Calculated properties

Crystal; Space group; System; Functional; Remark; Direct MPE hole capture cross section at 300 K (initial charge 0) [cm²]
zinc-blende GaAs; F-43m; As on Ga's site next to a vacancy of Ga, net spin 2 μB at charge +1 and 1 μB at charge 0; r2SCAN + one-dimensional multiphonon theory with HSE06 coupling; "the same atoms are lower as another defect; the spin is unsure; depends on the cell's size; such values missed their lab check badly, and real capture can be far faster"; 1.1e-14